DFT results

compound, symmetry, case, method, theoretical band gap [eV]
CsRbPb2Br6, Pmn2_1, -, HISS, 3.96
Hg5Se2Te3, R3m, -0.75% uniaxial strain along [1-100], rev-vdW-DF2, 0.00